Relaxed structures from a DFT study of an adlayer of CN on Ir(100)

They can include metastable forms and reference structures, such as a clean host or a free molecule. Learned potentials proposed many of the starting structures, and made any amorphous part.

A slab (C13Ir80N13), relaxed in rev-vdW-DF2 with the first 48 atoms held:
106
Lattice="10.9144 0 0 0 10.9144 0 0 0 25" pbc="T T F"
Ir 0 0 6
Ir 2.729 0 6
Ir 5.457 0 6
Ir 8.186 0 6
Ir 0 2.729 6
Ir 2.729 2.729 6
Ir 5.457 2.729 6
Ir 8.186 2.729 6
Ir 0 5.457 6
Ir 2.729 5.457 6
Ir 5.457 5.457 6
Ir 8.186 5.457 6
Ir 0 8.186 6
Ir 2.729 8.186 6
Ir 5.457 8.186 6
Ir 8.186 8.186 6
Ir 1.364 1.364 7.929
Ir 4.093 1.364 7.929
Ir 6.822 1.364 7.929
Ir 9.55 1.364 7.929
Ir 1.364 4.093 7.929
Ir 4.093 4.093 7.929
Ir 6.822 4.093 7.929
Ir 9.55 4.093 7.929
Ir 1.364 6.822 7.929
Ir 4.093 6.822 7.929
Ir 6.822 6.822 7.929
Ir 9.55 6.822 7.929
Ir 1.364 9.55 7.929
Ir 4.093 9.55 7.929
Ir 6.822 9.55 7.929
Ir 9.55 9.55 7.929
Ir 0 0 9.859
Ir 2.729 0 9.859
Ir 5.457 0 9.859
Ir 8.186 0 9.859
Ir 0 2.729 9.859
Ir 2.729 2.729 9.859
Ir 5.457 2.729 9.859
Ir 8.186 2.729 9.859
Ir 0 5.457 9.859
Ir 2.729 5.457 9.859
Ir 5.457 5.457 9.859
Ir 8.186 5.457 9.859
Ir 0 8.186 9.859
Ir 2.729 8.186 9.859
Ir 5.457 8.186 9.859
Ir 8.186 8.186 9.859
Ir 1.371 1.372 11.767
Ir 4.101 1.363 11.806
Ir 6.807 1.355 11.813
Ir 9.543 1.351 11.809
Ir 1.374 4.105 11.796
Ir 4.096 4.095 11.8
Ir 6.816 4.087 11.809
Ir 9.545 4.099 11.811
Ir 1.37 6.809 11.796
Ir 4.088 6.816 11.814
Ir 6.817 6.827 11.808
Ir 9.545 6.82 11.813
Ir 1.375 9.534 11.765
Ir 4.098 9.543 11.816
Ir 6.807 9.561 11.813
Ir 9.544 9.565 11.808
Ir 8.265 0.001 13.685
Ir 5.456 2.733 13.679
Ir 8.193 2.726 13.657
Ir 10.86 2.777 13.733
Ir 5.422 5.457 13.678
Ir 8.227 5.457 13.684
Ir 10.893 5.461 13.73
Ir 10.861 8.148 13.735
Ir 5.461 8.182 13.673
Ir 8.194 8.189 13.657
Ir 10.834 0.015 13.753
Ir 2.755 2.712 13.752
Ir 2.765 5.418 13.808
Ir 2.75 8.275 13.771
Ir 2.711 0.029 13.856
Ir 5.415 0 13.879
C 1.645 1.454 14.809
C 1.566 9.556 14.762
N 0.44 1.415 15.25
C 6.621 5.445 15.209
C 6.805 10.909 15.226
C 10.785 4.156 15.302
C 2.782 6.705 15.264
C 10.81 6.77 15.305
N 0.389 9.528 15.274
C 2.805 4.094 15.371
C 4.207 10.898 15.477
C 8.32 2.666 15.586
C 5.458 2.754 15.62
C 5.483 8.104 15.613
C 8.329 8.236 15.586
N 7.66 5.446 15.825
N 7.813 10.907 15.89
N 2.767 7.553 16.108
N 2.818 3.939 16.549
N 10.743 4.173 16.494
N 10.795 6.741 16.497
N 3.78 10.884 16.583
N 8.427 2.608 16.757
N 5.452 2.737 16.796
N 5.486 8.059 16.788
N 8.438 8.283 16.758

A slab (C14Ir80N14), relaxed in rev-vdW-DF2 with the first 48 atoms held:
108
Lattice="10.9144 0 0 0 10.9144 0 0 0 25" pbc="T T F"
Ir 0 0 6
Ir 2.729 0 6
Ir 5.457 0 6
Ir 8.186 0 6
Ir 0 2.729 6
Ir 2.729 2.729 6
Ir 5.457 2.729 6
Ir 8.186 2.729 6
Ir 0 5.457 6
Ir 2.729 5.457 6
Ir 5.457 5.457 6
Ir 8.186 5.457 6
Ir 0 8.186 6
Ir 2.729 8.186 6
Ir 5.457 8.186 6
Ir 8.186 8.186 6
Ir 1.364 1.364 7.929
Ir 4.093 1.364 7.929
Ir 6.822 1.364 7.929
Ir 9.55 1.364 7.929
Ir 1.364 4.093 7.929
Ir 4.093 4.093 7.929
Ir 6.822 4.093 7.929
Ir 9.55 4.093 7.929
Ir 1.364 6.822 7.929
Ir 4.093 6.822 7.929
Ir 6.822 6.822 7.929
Ir 9.55 6.822 7.929
Ir 1.364 9.55 7.929
Ir 4.093 9.55 7.929
Ir 6.822 9.55 7.929
Ir 9.55 9.55 7.929
Ir 0 0 9.859
Ir 2.729 0 9.859
Ir 5.457 0 9.859
Ir 8.186 0 9.859
Ir 0 2.729 9.859
Ir 2.729 2.729 9.859
Ir 5.457 2.729 9.859
Ir 8.186 2.729 9.859
Ir 0 5.457 9.859
Ir 2.729 5.457 9.859
Ir 5.457 5.457 9.859
Ir 8.186 5.457 9.859
Ir 0 8.186 9.859
Ir 2.729 8.186 9.859
Ir 5.457 8.186 9.859
Ir 8.186 8.186 9.859
Ir 1.375 1.379 11.759
Ir 4.1 1.368 11.809
Ir 6.81 1.362 11.809
Ir 9.54 1.351 11.81
Ir 1.371 4.108 11.791
Ir 4.095 4.099 11.818
Ir 6.814 4.095 11.826
Ir 9.55 4.091 11.812
Ir 1.37 6.807 11.791
Ir 4.095 6.816 11.818
Ir 6.814 6.819 11.826
Ir 9.549 6.823 11.812
Ir 1.375 9.535 11.759
Ir 4.1 9.546 11.809
Ir 6.81 9.553 11.809
Ir 9.54 9.563 11.81
Ir 8.256 0 13.676
Ir 10.825 0 13.744
Ir 5.468 2.72 13.678
Ir 8.194 2.73 13.669
Ir 10.864 2.771 13.727
Ir 5.459 5.457 13.691
Ir 8.162 5.457 13.699
Ir 10.897 5.457 13.727
Ir 10.864 8.143 13.727
Ir 5.468 8.194 13.678
Ir 8.194 8.185 13.668
Ir 2.756 2.649 13.757
Ir 2.747 5.457 13.848
Ir 2.756 8.265 13.757
Ir 2.7 0 13.853
Ir 5.408 0 13.866
C 1.564 1.388 14.763
C 1.565 9.527 14.764
C 6.798 0 15.216
N 0.385 1.395 15.271
C 10.861 4.14 15.301
C 2.782 4.154 15.299
C 2.781 6.761 15.299
C 10.86 6.775 15.301
N 0.386 9.519 15.271
C 4.183 0.001 15.456
C 5.526 2.628 15.613
C 8.382 2.613 15.589
C 5.353 5.458 15.629
C 8.147 5.456 15.627
C 5.525 8.289 15.612
C 8.38 8.299 15.589
N 7.812 -0.001 15.871
N 2.808 3.323 16.157
N 2.806 7.591 16.159
N 10.889 4.128 16.493
N 10.887 6.785 16.492
N 3.736 0.001 16.555
N 5.556 2.493 16.782
N 8.53 2.512 16.754
N 5.178 5.459 16.792
N 8.17 5.455 16.806
N 5.554 8.425 16.781
N 8.526 8.398 16.755

A slab (C14Ir80N14), relaxed in rev-vdW-DF2 with the first 48 atoms held:
108
Lattice="10.9144 0 0 0 10.9144 0 0 0 25" pbc="T T F"
Ir 0 0 6
Ir 2.729 0 6
Ir 5.457 0 6
Ir 8.186 0 6
Ir 0 2.729 6
Ir 2.729 2.729 6
Ir 5.457 2.729 6
Ir 8.186 2.729 6
Ir 0 5.457 6
Ir 2.729 5.457 6
Ir 5.457 5.457 6
Ir 8.186 5.457 6
Ir 0 8.186 6
Ir 2.729 8.186 6
Ir 5.457 8.186 6
Ir 8.186 8.186 6
Ir 1.364 1.364 7.929
Ir 4.093 1.364 7.929
Ir 6.822 1.364 7.929
Ir 9.55 1.364 7.929
Ir 1.364 4.093 7.929
Ir 4.093 4.093 7.929
Ir 6.822 4.093 7.929
Ir 9.55 4.093 7.929
Ir 1.364 6.822 7.929
Ir 4.093 6.822 7.929
Ir 6.822 6.822 7.929
Ir 9.55 6.822 7.929
Ir 1.364 9.55 7.929
Ir 4.093 9.55 7.929
Ir 6.822 9.55 7.929
Ir 9.55 9.55 7.929
Ir 0 0 9.859
Ir 2.729 0 9.859
Ir 5.457 0 9.859
Ir 8.186 0 9.859
Ir 0 2.729 9.859
Ir 2.729 2.729 9.859
Ir 5.457 2.729 9.859
Ir 8.186 2.729 9.859
Ir 0 5.457 9.859
Ir 2.729 5.457 9.859
Ir 5.457 5.457 9.859
Ir 8.186 5.457 9.859
Ir 0 8.186 9.859
Ir 2.729 8.186 9.859
Ir 5.457 8.186 9.859
Ir 8.186 8.186 9.859
Ir 1.364 1.38 11.789
Ir 4.074 1.36 11.803
Ir 6.822 1.371 11.807
Ir 9.57 1.36 11.803
Ir 1.364 4.096 11.803
Ir 4.069 4.09 11.787
Ir 6.822 4.087 11.773
Ir 9.574 4.09 11.787
Ir 1.364 6.828 11.807
Ir 4.112 6.817 11.803
Ir 6.822 6.837 11.788
Ir 9.531 6.817 11.803
Ir 1.364 9.545 11.773
Ir 4.117 9.547 11.787
Ir 9.526 9.547 11.787
Ir 6.822 9.553 11.803
Ir 2.754 0.029 13.703
Ir 5.457 0.007 13.729
Ir 8.186 0.007 13.729
Ir 10.889 0.03 13.703
Ir 0 5.464 13.729
Ir 2.729 5.464 13.729
Ir 5.432 5.487 13.703
Ir 8.211 5.487 13.703
Ir 0.017 2.723 13.778
Ir 2.712 2.723 13.778
Ir 5.513 2.716 13.75
Ir 8.13 2.716 13.75
Ir 0.056 8.174 13.75
Ir 2.673 8.174 13.75
Ir 5.474 8.18 13.778
Ir 8.169 8.18 13.777
C 6.822 3.871 14.723
C 1.364 9.328 14.723
C 4.139 0.016 15.304
C 9.505 0.016 15.304
C 6.822 0.133 15.294
C 3.981 2.725 15.251
C 9.661 2.725 15.251
N 6.822 5.036 15.251
C 4.047 5.473 15.304
C 9.595 5.473 15.304
C 1.364 5.591 15.294
C 4.205 8.183 15.251
C 9.439 8.183 15.251
N 1.364 10.493 15.251
C 1.364 2.588 15.372
C 6.822 8.046 15.371
N 4.845 2.693 16.08
N 8.799 2.694 16.081
N 3.341 8.151 16.08
N 10.301 8.151 16.081
N 4.009 -0.001 16.486
N 9.632 -0.001 16.486
N 6.821 0.223 16.483
N 4.177 5.456 16.486
N 9.468 5.456 16.486
N 1.364 5.68 16.482
N 1.363 2.471 16.553
N 6.823 7.929 16.553

A slab (C14Ir80N14), relaxed in rev-vdW-DF2 with the first 48 atoms held:
108
Lattice="10.9144 0 0 0 10.9144 0 0 0 25" pbc="T T F"
Ir 0 0 6
Ir 2.729 0 6
Ir 5.457 0 6
Ir 8.186 0 6
Ir 0 2.729 6
Ir 2.729 2.729 6
Ir 5.457 2.729 6
Ir 8.186 2.729 6
Ir 0 5.457 6
Ir 2.729 5.457 6
Ir 5.457 5.457 6
Ir 8.186 5.457 6
Ir 0 8.186 6
Ir 2.729 8.186 6
Ir 5.457 8.186 6
Ir 8.186 8.186 6
Ir 1.364 1.364 7.929
Ir 4.093 1.364 7.929
Ir 6.822 1.364 7.929
Ir 9.55 1.364 7.929
Ir 1.364 4.093 7.929
Ir 4.093 4.093 7.929
Ir 6.822 4.093 7.929
Ir 9.55 4.093 7.929
Ir 1.364 6.822 7.929
Ir 4.093 6.822 7.929
Ir 6.822 6.822 7.929
Ir 9.55 6.822 7.929
Ir 1.364 9.55 7.929
Ir 4.093 9.55 7.929
Ir 6.822 9.55 7.929
Ir 9.55 9.55 7.929
Ir 0 0 9.859
Ir 2.729 0 9.859
Ir 5.457 0 9.859
Ir 8.186 0 9.859
Ir 0 2.729 9.859
Ir 2.729 2.729 9.859
Ir 5.457 2.729 9.859
Ir 8.186 2.729 9.859
Ir 0 5.457 9.859
Ir 2.729 5.457 9.859
Ir 5.457 5.457 9.859
Ir 8.186 5.457 9.859
Ir 0 8.186 9.859
Ir 2.729 8.186 9.859
Ir 5.457 8.186 9.859
Ir 8.186 8.186 9.859
Ir 1.377 1.385 11.751
Ir 4.089 1.387 11.795
Ir 6.812 1.36 11.795
Ir 9.554 1.355 11.786
Ir 1.358 4.115 11.791
Ir 4.085 4.122 11.819
Ir 6.798 4.087 11.794
Ir 9.526 4.073 11.83
Ir 1.371 6.809 11.791
Ir 4.093 6.826 11.801
Ir 6.811 6.822 11.765
Ir 9.557 6.816 11.785
Ir 1.375 9.54 11.758
Ir 4.116 9.559 11.81
Ir 6.801 9.554 11.776
Ir 9.544 9.552 11.797
Ir 10.871 0.004 13.713
Ir 8.165 2.747 13.748
Ir 5.414 2.77 13.685
Ir 10.86 2.757 13.728
Ir 8.176 5.409 13.717
Ir 10.88 5.454 13.735
Ir 10.88 8.134 13.7
Ir 2.761 8.226 13.737
Ir 8.218 8.216 13.709
Ir 8.278 10.853 13.698
Ir 2.725 2.655 13.751
Ir 2.719 5.515 13.811
Ir 5.425 8.254 13.831
Ir 2.71 10.91 13.837
Ir 5.438 0.026 13.868
Ir 5.393 5.427 13.86
C 6.621 6.833 14.61
C 1.522 1.374 14.739
C 1.663 9.476 14.793
C 6.812 0.862 14.92
N 7.761 6.823 15.215
N 0.456 9.507 15.214
N 7.895 1.337 15.33
N 0.359 1.377 15.289
C 8.096 4.079 15.336
C 10.862 4.128 15.315
C 2.729 4.21 15.254
C 10.665 6.789 15.299
C 8.467 9.469 15.324
C 4.198 0.06 15.441
C 2.695 6.836 15.357
C 5.375 2.722 15.638
C 5.224 5.367 15.811
C 5.391 8.569 15.768
N 2.744 3.343 16.078
N 3.66 0.137 16.496
N 7.978 4.137 16.516
N 10.894 4.067 16.502
N 10.512 6.872 16.474
N 2.678 7.159 16.5
N 8.579 9.588 16.497
N 5.456 2.524 16.795
N 5.488 8.66 16.933
N 5.147 5.493 16.976

A slab (C14Ir80N14), relaxed in rev-vdW-DF2 with the first 48 atoms held:
108
Lattice="10.9144 0 0 0 10.9144 0 0 0 25" pbc="T T F"
Ir 0 0 6
Ir 2.729 0 6
Ir 5.457 0 6
Ir 8.186 0 6
Ir 0 2.729 6
Ir 2.729 2.729 6
Ir 5.457 2.729 6
Ir 8.186 2.729 6
Ir 0 5.457 6
Ir 2.729 5.457 6
Ir 5.457 5.457 6
Ir 8.186 5.457 6
Ir 0 8.186 6
Ir 2.729 8.186 6
Ir 5.457 8.186 6
Ir 8.186 8.186 6
Ir 1.364 1.364 7.929
Ir 4.093 1.364 7.929
Ir 6.822 1.364 7.929
Ir 9.55 1.364 7.929
Ir 1.364 4.093 7.929
Ir 4.093 4.093 7.929
Ir 6.822 4.093 7.929
Ir 9.55 4.093 7.929
Ir 1.364 6.822 7.929
Ir 4.093 6.822 7.929
Ir 6.822 6.822 7.929
Ir 9.55 6.822 7.929
Ir 1.364 9.55 7.929
Ir 4.093 9.55 7.929
Ir 6.822 9.55 7.929
Ir 9.55 9.55 7.929
Ir 0 0 9.859
Ir 2.729 0 9.859
Ir 5.457 0 9.859
Ir 8.186 0 9.859
Ir 0 2.729 9.859
Ir 2.729 2.729 9.859
Ir 5.457 2.729 9.859
Ir 8.186 2.729 9.859
Ir 0 5.457 9.859
Ir 2.729 5.457 9.859
Ir 5.457 5.457 9.859
Ir 8.186 5.457 9.859
Ir 0 8.186 9.859
Ir 2.729 8.186 9.859
Ir 5.457 8.186 9.859
Ir 8.186 8.186 9.859
Ir 1.388 1.379 11.795
Ir 4.092 1.388 11.792
Ir 6.818 1.362 11.797
Ir 9.565 1.358 11.794
Ir 1.353 4.103 11.802
Ir 4.086 4.125 11.808
Ir 6.803 4.089 11.792
Ir 9.519 4.083 11.822
Ir 1.373 6.814 11.792
Ir 4.094 6.824 11.798
Ir 6.81 6.825 11.768
Ir 9.559 6.818 11.79
Ir 9.532 9.549 11.789
Ir 1.371 9.559 11.774
Ir 4.115 9.558 11.805
Ir 6.798 9.559 11.778
Ir 10.9 0.033 13.714
Ir 2.718 2.652 13.659
Ir 10.9 2.727 13.736
Ir 5.418 2.773 13.668
Ir 8.182 5.415 13.722
Ir 10.886 5.455 13.724
Ir 10.881 8.145 13.706
Ir 2.755 8.229 13.726
Ir 8.217 8.214 13.711
Ir 8.28 10.855 13.696
Ir 2.654 0.041 13.759
Ir 8.161 2.75 13.751
Ir 2.721 5.522 13.828
Ir 5.419 8.251 13.823
Ir 5.452 0.032 13.884
Ir 5.395 5.427 13.853
C 6.606 6.84 14.623
C 1.629 9.494 14.733
C 6.824 0.812 14.954
C 2.708 4.141 15.187
N 7.746 6.826 15.222
N 0.451 9.532 15.227
C 4.136 0.128 15.326
N 7.883 1.35 15.332
C 10.865 1.411 15.319
C 0.002 4.084 15.292
C 8.115 4.094 15.34
C 10.66 6.793 15.293
C 8.466 9.455 15.326
C 2.688 6.832 15.363
C 5.352 2.694 15.623
C 5.33 8.661 15.743
N 2.689 3.127 15.839
C 5.191 5.348 15.802
N 3.211 0.233 16.079
N 10.866 1.312 16.503
N 0.039 4.135 16.484
N 8.011 4.12 16.522
N 10.503 6.855 16.469
N 2.662 7.225 16.483
N 8.57 9.587 16.498
N 5.397 2.469 16.776
N 5.366 8.841 16.902
N 5.086 5.467 16.965

A slab (C16Ir80N16), relaxed in rev-vdW-DF2 with the first 48 atoms held:
112
Lattice="10.9144 0 0 0 10.9144 0 0 0 25" pbc="T T F"
Ir 0 0 6
Ir 2.729 0 6
Ir 5.457 0 6
Ir 8.186 0 6
Ir 0 2.729 6
Ir 2.729 2.729 6
Ir 5.457 2.729 6
Ir 8.186 2.729 6
Ir 0 5.457 6
Ir 2.729 5.457 6
Ir 5.457 5.457 6
Ir 8.186 5.457 6
Ir 0 8.186 6
Ir 2.729 8.186 6
Ir 5.457 8.186 6
Ir 8.186 8.186 6
Ir 1.364 1.364 7.929
Ir 4.093 1.364 7.929
Ir 6.822 1.364 7.929
Ir 9.55 1.364 7.929
Ir 1.364 4.093 7.929
Ir 4.093 4.093 7.929
Ir 6.822 4.093 7.929
Ir 9.55 4.093 7.929
Ir 1.364 6.822 7.929
Ir 4.093 6.822 7.929
Ir 6.822 6.822 7.929
Ir 9.55 6.822 7.929
Ir 1.364 9.55 7.929
Ir 4.093 9.55 7.929
Ir 6.822 9.55 7.929
Ir 9.55 9.55 7.929
Ir 0 0 9.859
Ir 2.729 0 9.859
Ir 5.457 0 9.859
Ir 8.186 0 9.859
Ir 0 2.729 9.859
Ir 2.729 2.729 9.859
Ir 5.457 2.729 9.859
Ir 8.186 2.729 9.859
Ir 0 5.457 9.859
Ir 2.729 5.457 9.859
Ir 5.457 5.457 9.859
Ir 8.186 5.457 9.859
Ir 0 8.186 9.859
Ir 2.729 8.186 9.859
Ir 5.457 8.186 9.859
Ir 8.186 8.186 9.859
Ir 1.367 1.364 11.809
Ir 4.095 1.364 11.806
Ir 6.819 1.364 11.806
Ir 9.547 1.364 11.809
Ir 1.367 4.093 11.809
Ir 4.095 4.093 11.806
Ir 6.819 4.093 11.806
Ir 9.547 4.093 11.809
Ir 1.367 6.821 11.809
Ir 4.095 6.821 11.806
Ir 6.819 6.821 11.806
Ir 9.547 6.821 11.809
Ir 4.095 9.55 11.806
Ir 6.819 9.55 11.806
Ir 1.367 9.55 11.809
Ir 9.547 9.55 11.809
Ir 0 0 13.733
Ir 2.748 0 13.733
Ir 5.457 0 13.676
Ir 8.166 -0.001 13.733
Ir 0 2.728 13.734
Ir 2.748 2.728 13.733
Ir 5.457 2.728 13.676
Ir 8.166 2.728 13.733
Ir 0 5.457 13.733
Ir 2.748 5.457 13.733
Ir 5.457 5.457 13.676
Ir 8.166 5.457 13.733
Ir 0 8.185 13.734
Ir 2.748 8.185 13.733
Ir 5.457 8.185 13.676
Ir 8.166 8.185 13.733
C -0.001 1.365 15.291
C 2.8 1.364 15.286
C 8.113 1.365 15.286
C 0 4.093 15.291
C 2.8 4.093 15.286
C 8.113 4.093 15.286
C -0.001 6.822 15.291
C 2.8 6.822 15.286
C 8.113 6.822 15.286
C 0 9.55 15.291
C 2.8 9.55 15.286
C 8.113 9.551 15.286
C 5.457 0 15.594
C 5.456 2.728 15.594
C 5.457 5.457 15.594
C 5.457 8.185 15.594
N 2.845 1.363 16.481
N 8.069 1.363 16.48
N 10.913 1.362 16.485
N 0 4.094 16.485
N 2.845 4.091 16.48
N 8.069 4.092 16.48
N -0.001 6.819 16.486
N 2.844 6.82 16.48
N 8.068 6.82 16.48
N 2.845 9.549 16.481
N 8.069 9.548 16.48
N 0 9.551 16.485
N 5.457 -0.001 16.776
N 5.456 2.728 16.776
N 5.457 5.457 16.776
N 5.456 8.186 16.776

A slab (C16Ir80N16), relaxed in rev-vdW-DF2 with the first 48 atoms held:
112
Lattice="10.9144 0 0 0 10.9144 0 0 0 25" pbc="T T F"
Ir 0 0 6
Ir 2.729 0 6
Ir 5.457 0 6
Ir 8.186 0 6
Ir 0 2.729 6
Ir 2.729 2.729 6
Ir 5.457 2.729 6
Ir 8.186 2.729 6
Ir 0 5.457 6
Ir 2.729 5.457 6
Ir 5.457 5.457 6
Ir 8.186 5.457 6
Ir 0 8.186 6
Ir 2.729 8.186 6
Ir 5.457 8.186 6
Ir 8.186 8.186 6
Ir 1.364 1.364 7.929
Ir 4.093 1.364 7.929
Ir 6.822 1.364 7.929
Ir 9.55 1.364 7.929
Ir 1.364 4.093 7.929
Ir 4.093 4.093 7.929
Ir 6.822 4.093 7.929
Ir 9.55 4.093 7.929
Ir 1.364 6.822 7.929
Ir 4.093 6.822 7.929
Ir 6.822 6.822 7.929
Ir 9.55 6.822 7.929
Ir 1.364 9.55 7.929
Ir 4.093 9.55 7.929
Ir 6.822 9.55 7.929
Ir 9.55 9.55 7.929
Ir 0 0 9.859
Ir 2.729 0 9.859
Ir 5.457 0 9.859
Ir 8.186 0 9.859
Ir 0 2.729 9.859
Ir 2.729 2.729 9.859
Ir 5.457 2.729 9.859
Ir 8.186 2.729 9.859
Ir 0 5.457 9.859
Ir 2.729 5.457 9.859
Ir 5.457 5.457 9.859
Ir 8.186 5.457 9.859
Ir 0 8.186 9.859
Ir 2.729 8.186 9.859
Ir 5.457 8.186 9.859
Ir 8.186 8.186 9.859
Ir 1.364 1.364 11.833
Ir 4.093 1.364 11.833
Ir 6.822 1.365 11.833
Ir 9.55 1.364 11.833
Ir 1.364 4.093 11.833
Ir 4.093 4.093 11.833
Ir 6.822 4.093 11.833
Ir 9.55 4.093 11.833
Ir 1.364 6.822 11.833
Ir 4.093 6.822 11.833
Ir 6.822 6.822 11.833
Ir 9.55 6.822 11.833
Ir 1.364 9.55 11.833
Ir 4.093 9.55 11.833
Ir 6.822 9.55 11.833
Ir 9.55 9.55 11.833
Ir 0 0.001 13.706
Ir 2.729 -0.001 13.706
Ir 5.457 0.001 13.706
Ir 8.186 -0.001 13.706
Ir 0 2.729 13.706
Ir 2.729 2.728 13.706
Ir 5.457 2.73 13.706
Ir 8.186 2.728 13.706
Ir 0 5.458 13.706
Ir 2.729 5.457 13.706
Ir 5.457 5.458 13.706
Ir 8.186 5.457 13.706
Ir 0 8.187 13.706
Ir 2.729 8.185 13.706
Ir 5.457 8.187 13.706
Ir 8.186 8.185 13.706
C 0 0.005 15.62
C 5.457 0.005 15.62
C 0 2.734 15.62
C 2.729 2.724 15.621
C 5.457 2.734 15.62
C 8.186 2.724 15.62
C 0 5.462 15.62
C 2.729 5.452 15.62
C 5.457 5.462 15.62
C 8.186 5.452 15.62
C 0 8.191 15.62
C 2.728 8.181 15.62
C 5.457 8.191 15.62
C 8.185 8.181 15.621
C 2.729 10.909 15.62
C 8.186 10.91 15.62
N 0 0.007 16.806
N 5.458 0.007 16.806
N 0 2.736 16.806
N 2.729 2.721 16.806
N 5.458 2.736 16.806
N 8.186 2.721 16.806
N 2.729 5.45 16.806
N 8.186 5.45 16.806
N 0 5.465 16.806
N 5.458 5.465 16.806
N 0 8.193 16.806
N 2.728 8.178 16.806
N 5.457 8.193 16.806
N 8.185 8.178 16.806
N 2.729 10.907 16.806
N 8.186 10.907 16.806

A slab (C16Ir80N16), relaxed in rev-vdW-DF2 with the first 48 atoms held:
112
Lattice="10.9144 0 0 0 10.9144 0 0 0 25" pbc="T T F"
Ir 0 0 6
Ir 2.729 0 6
Ir 5.457 0 6
Ir 8.186 0 6
Ir 0 2.729 6
Ir 2.729 2.729 6
Ir 5.457 2.729 6
Ir 8.186 2.729 6
Ir 0 5.457 6
Ir 2.729 5.457 6
Ir 5.457 5.457 6
Ir 8.186 5.457 6
Ir 0 8.186 6
Ir 2.729 8.186 6
Ir 5.457 8.186 6
Ir 8.186 8.186 6
Ir 1.364 1.364 7.929
Ir 4.093 1.364 7.929
Ir 6.822 1.364 7.929
Ir 9.55 1.364 7.929
Ir 1.364 4.093 7.929
Ir 4.093 4.093 7.929
Ir 6.822 4.093 7.929
Ir 9.55 4.093 7.929
Ir 1.364 6.822 7.929
Ir 4.093 6.822 7.929
Ir 6.822 6.822 7.929
Ir 9.55 6.822 7.929
Ir 1.364 9.55 7.929
Ir 4.093 9.55 7.929
Ir 6.822 9.55 7.929
Ir 9.55 9.55 7.929
Ir 0 0 9.859
Ir 2.729 0 9.859
Ir 5.457 0 9.859
Ir 8.186 0 9.859
Ir 0 2.729 9.859
Ir 2.729 2.729 9.859
Ir 5.457 2.729 9.859
Ir 8.186 2.729 9.859
Ir 0 5.457 9.859
Ir 2.729 5.457 9.859
Ir 5.457 5.457 9.859
Ir 8.186 5.457 9.859
Ir 0 8.186 9.859
Ir 2.729 8.186 9.859
Ir 5.457 8.186 9.859
Ir 8.186 8.186 9.859
Ir 1.364 1.364 11.802
Ir 4.093 1.364 11.802
Ir 6.821 1.364 11.802
Ir 9.55 1.364 11.802
Ir 1.364 4.093 11.802
Ir 4.093 4.093 11.802
Ir 6.821 4.093 11.802
Ir 9.55 4.093 11.802
Ir 1.364 6.822 11.802
Ir 4.093 6.822 11.802
Ir 6.822 6.822 11.802
Ir 9.55 6.822 11.802
Ir 1.364 9.55 11.802
Ir 4.093 9.55 11.802
Ir 6.821 9.55 11.802
Ir 9.55 9.55 11.802
Ir 0 0 13.726
Ir 2.728 0 13.727
Ir 5.457 0 13.726
Ir 8.185 0 13.727
Ir 0 2.729 13.727
Ir 2.728 2.729 13.726
Ir 5.457 2.728 13.726
Ir 8.185 2.729 13.726
Ir 0 5.457 13.726
Ir 2.728 5.457 13.726
Ir 5.457 5.457 13.727
Ir 8.186 5.457 13.726
Ir 0 8.186 13.727
Ir 2.728 8.186 13.726
Ir 5.457 8.186 13.726
Ir 8.186 8.186 13.727
C 0 1.364 15.281
C 2.728 1.364 15.281
C 5.457 1.365 15.281
C 8.185 1.365 15.281
C -0.001 4.093 15.281
C 2.728 4.093 15.281
C 5.457 4.093 15.281
C 8.185 4.093 15.281
C 0 6.821 15.281
C 2.728 6.821 15.281
C 5.457 6.822 15.281
C 8.186 6.821 15.281
C 2.728 9.55 15.281
C -0.001 9.55 15.281
C 5.457 9.55 15.281
C 8.185 9.55 15.282
N 2.728 1.366 16.476
N 5.456 1.365 16.476
N 8.185 1.367 16.476
N 10.913 1.362 16.476
N 2.728 4.093 16.476
N 5.456 4.091 16.476
N 8.184 4.092 16.476
N 10.913 4.095 16.476
N 0 6.818 16.476
N 2.729 6.822 16.476
N 5.457 6.822 16.477
N 8.186 6.82 16.476
N 2.728 9.548 16.476
N 5.456 9.55 16.476
N 8.185 9.551 16.477
N 10.913 9.553 16.476
